Computed values

AgZnGa3 (Cmcm)
functional: DFT (r2SCAN)
L* value: 91
CIELAB red-green coordinate a*: 0.00
CIE 1976 b* coordinate: -1
chroma (C*ab): 1

Ag4SnSb (P4mm)
functional: DFT (r2SCAN)
11 component of the elastic stiffness tensor in Voigt notation: 100 GPa
12 component of the elastic stiffness tensor in Voigt notation: 58.9 GPa
13 component of the elastic stiffness tensor in Voigt notation: 64.8 GPa
33 component of the elastic stiffness tensor in Voigt notation: 134 GPa
44 component of the elastic stiffness tensor in Voigt notation: 8.3 GPa
66 component of the elastic stiffness tensor in Voigt notation: 27.6 GPa

CsMgPO4·6H2O (P63mc)
functional: r²SCAN+rVV10
size of the Mg NMR quadrupolar coupling CQ: 0.670 MHz
frequency of the uppermost Mg NQR line: 0.201 MHz
principal EFG component Vzz at the P site: 0.36 ×10²¹ V/m²
phosphorus electric field gradient (EFG) asymmetry parameter: 0.00

CaPdGa2Al4 (P4/mmm)
functional: DFT (r2SCAN)
palladium 4d occupation number per atom: 9.3
occupied Pd 4d band center relative to the Fermi level: -4.61 eV
gallium 4s occupation number per atom: 1.1
occupied Ga 4s band center relative to the Fermi level: -7.14 eV
gallium 4p occupation number per atom: 2.7
occupied Ga 4p band center relative to the Fermi level: -3.02 eV

MgFeW2N4 (P2_1/m)
functional: DFT (r2SCAN)
Fe-site μ_spin magnitude (incl. SOC): 3.34 Bohr magnetons
net μ_spin (SOC): 3.96 μB per formula unit

CsRbLiI3 (Cmcm)
functional: r²SCAN+rVV10
enthalpy of formation: -1.63 eV atom⁻¹

AgS2O6F2 (P-1)
functional: r²SCAN+rVV10 shifted to the HSE06 gap
static index of refraction (electronic only): 1.78
high-frequency relative permittivity: 3.18
index of refraction at 589 nm: 2.22
long-wavelength birefringence: 0.426
Δn at 589 nm: 1.246
direct absorption edge (α = 1 μm⁻¹): 2.25 eV

As2Te (P-3m1)
functional: r²SCAN+rVV10
volume: 24.9 Å³ per atom

Ti5Au (Cmmm)
functional: DFT (r2SCAN)
enthalpy of formation: -0.19 eV atom⁻¹

Sc2In4O9 (P-3c1)
functional: DFT (r2SCAN)
in-plane (ab) electron effective mass: 0.32 m0
electron effective mass along the c axis: 0.36 m0

Ti2AlC (R3m)
functional: DFT (r2SCAN)
principal EFG component Vzz at the Al site: -4.20 ×10²¹ V/m²
aluminum electric field gradient (EFG) asymmetry parameter: 0.00
size of the Al NMR quadrupolar coupling CQ: 14.9 MHz
frequency of the uppermost Al NQR line: 4.47 MHz
principal EFG component Vzz at the C site: 0.47 ×10²¹ V/m²
carbon electric field gradient (EFG) asymmetry parameter: 0.00

ZnMo2O7 (P2_1)
functional: DFT (r2SCAN)
44 component of the elastic stiffness tensor in Voigt notation: 5.7 GPa
55 component of the elastic stiffness tensor in Voigt notation: 12.9 GPa
66 component of the elastic stiffness tensor in Voigt notation: 7.4 GPa
15 component of the elastic stiffness tensor in Voigt notation: -3.1 GPa
25 component of the elastic stiffness tensor in Voigt notation: 1.5 GPa
35 component of the elastic stiffness tensor in Voigt notation: -5.7 GPa